DFT results

At the r²SCAN level, S on O's site next to interstitial H in beta-Ga2O3 (C2/m) (remark: S_O–H_i(+5) may not be converged; the host may rearrange around S_O–H_i(+5)) shows a transition level above valence band (+5/+3) of 0.00 eV.
At the r²SCAN with HSE06 band edges level, a Ba self-interstitial (Ba_i) in BaMo4O8(PO4)2 (I-42m) (remark: further charges may be stable) shows an emission width at 300 K (hole capture at charge +1) of 0.39 eV.